Q: What does DD-PBE0 on HSE06 geometries give for Rh incorporated on the Zr sublattice (RhZr) in monoclinic ZrO<sub>2</sub> (charge +1, spin 1, about C1 symmetry, nucleus: O with 1 Rh at 2.08 Å and 3 Zr at 2.18 to 2.32 Å, 2.08 Å from the atom with the most spin)?
A: The isotropic ¹⁷O hyperfine coupling a is -2.27 MHz, the axial ¹⁷O hyperfine coupling b (A∥ = a + 2b) is -2.59 MHz, the quadrupole coupling eQVzz/h of ¹⁷O is -4.48 MHz and the net spin on the atom (in its Voronoi cell) is 0.017 electrons.

Q: What does r2SCAN on HSE06 geometries give for the Zn–H complex (Zn<sub>Al</sub>–H<sub>i</sub>) in α-Al<sub>2</sub>O<sub>3</sub> (R-3c) (charge +1, spin 1/2, about C1 symmetry, nucleus: O with 4 Al at 1.88 to 2.04 Å, 2.45 Å from the atom with the most spin) (remark: in a test radical the isotropic part was over 25% off the all-electron value)?
A: The isotropic ¹⁷O hyperfine coupling a is -28.8 MHz and the axial ¹⁷O hyperfine coupling b (A∥ = a + 2b) is -30.2 MHz.

Q: What does DD-PBE0 on HSE06 geometries give for Ir at an interstitial site (Ir<sub>i</sub>) in monoclinic HfO<sub>2</sub> (P2<sub>1</sub>/c) (charge 0, spin 1/2, about C1 symmetry, nucleus: O with 1 Ir at 2.08 Å and 3 Hf at 2.14 to 2.16 Å, 2.08 Å from the atom with the most spin) (remark: this charge is never the stable one)?
A: The isotropic ¹⁷O hyperfine coupling a is -4.90 MHz, the axial ¹⁷O hyperfine coupling b (A∥ = a + 2b) is -2.41 MHz, the quadrupole coupling eQVzz/h of ¹⁷O is -4.09 MHz and the net spin on the atom (in its Voronoi cell) is 0.015 electrons.

Task: estimate the r2SCAN on HSE06 geometries result for the La–Si complex (LaHf–SiHf) in ordered Hf<sub>0.5</sub>Zr<sub>0.5</sub>O<sub>2</sub> (Pc) (polar orthorhombic phase, Hf and Zr in alternate (001) planes, charge 0, spin 1/2, about C1 symmetry, nucleus: O with 1 Si at 1.69 Å, 1 Zr at 2.26 Å and 1 La at 2.61 Å, 2.09 Å from the atom with the most spin) (remark: a lower, rearranged state exists; in a test radical the isotropic part was over 25% off the all-electron value).
Answer: isotropic ¹⁷O hyperfine coupling a -92.7 MHz and axial ¹⁷O hyperfine coupling b (A∥ = a + 2b) -51.8 MHz

Q: What does r2SCAN on HSE06 geometries give for the Be–Ge complex (BeGa–GeGa) in monoclinic Ga<sub>2</sub>O<sub>3</sub> (charge +1, spin 1/2, on the Ga site with 4 O at a mean 1.84 Å and the Ga site with 4 O at a mean 1.84 Å, about C1 symmetry, nucleus: O with 1 Be at 1.90 Å and 2 Ga at 2.09 to 2.12 Å, with the most spin) (remark: in a test radical the isotropic part was over 25% off the all-electron value)?
A: The isotropic ¹⁷O hyperfine coupling a is -103 MHz and the axial ¹⁷O hyperfine coupling b (A∥ = a + 2b) is -124 MHz.

Q: What does HSE give for S incorporated on the O sublattice (SO) in MgO (Fm-3m) (charge +3, spin 1/2, about C1 symmetry, nucleus: O with 6 Mg at 2.12 to 2.28 Å, 2.51 Å from the atom with the most spin) (remark: this charge is never the stable one)?
A: The isotropic ¹⁷O hyperfine coupling a is -43.8 MHz, the axial ¹⁷O hyperfine coupling b (A∥ = a + 2b) is -58.4 MHz, the quadrupole coupling eQVzz/h of ¹⁷O is -6.91 MHz, the field-gradient asymmetry η is 0.30, the net spin on the atom (in its Voronoi cell) is 0.364 electrons and the net s spin on the atom (in its PAW sphere) is 0.008 electrons.

Q: What does r2SCAN on HSE06 geometries give for the O–H complex (O<sub>P</sub>–H<sub>i</sub>) in ZB InP (charge +1, spin 1/2, about C3v symmetry, nucleus: O with 1 H at 0.99 Å and 3 In at 2.39 to 2.41 Å, part of the defect, 0.99 Å from the atom with the most spin) (remark: this charge is never the stable one; in a test radical the isotropic part was over 25% off the all-electron value)?
A: The isotropic ¹⁷O hyperfine coupling a is -120 MHz and the axial ¹⁷O hyperfine coupling b (A∥ = a + 2b) is -9.73 MHz.

Q: What does DD-PBE0 on HSE06 geometries give for Hf on Y's site next to N on O's site in cubic Y2O3 (Ia-3) (charge +1, spin 1/2, on the Y site with 6 O at a mean 2.28 Å, about C1 symmetry, nucleus: O with 1 Hf at 2.11 Å and 3 Y at 2.36 to 2.38 Å, 2.77 Å from the atom with the most spin)?
A: The isotropic ¹⁷O hyperfine coupling a is -18.1 MHz, the axial ¹⁷O hyperfine coupling b (A∥ = a + 2b) is -8.14 MHz, the quadrupole coupling eQVzz/h of ¹⁷O is 1.09 MHz and the net spin on the atom (in its Voronoi cell) is 0.046 electrons.

Task: estimate the r2SCAN on HSE06 geometries result for the Ga–Zr complex (GaSi–ZrSi) in low quartz (SiO<sub>2</sub>) (charge 0, spin 1/2, about C1 symmetry, nucleus: O with 1 Si at 1.61 Å and 1 Ga at 1.80 Å, 2.46 Å from the atom with the most spin) (remark: HSE06, which gave the structure, may spread the hole too far; in a test radical the isotropic part was over 25% off the all-electron value).
Answer: isotropic ¹⁷O hyperfine coupling a -37.6 MHz and axial ¹⁷O hyperfine coupling b (A∥ = a + 2b) -36.0 MHz